| crystal | case | theory | remark | quadrupole coupling C_Q of ⁶⁷Zn [MHz] | field-gradient asymmetry η |
|---|---|---|---|---|---|
| InGaZnO₄ in the amorphous state | Zn atom (bonded to 4 O; 3.88 Å from the defect) (the lower in coupling of 2 such) at an O vacancy holding one H (charge -1; as H on metal; the missing O was bonded to 1 In and 3 Ga; nearest metals Ga at 2.0 Å, Ga at 2.2 Å, Ga at 2.5 Å, In at 2.5 Å and In at 2.9 Å) | DFT-r2SCAN | such values missed their lab check; a learned potential made the glass; metals trap two of the electrons, and in HSE06 such forms are almost never as stable as charge +1 | -10.6 | 0.56 |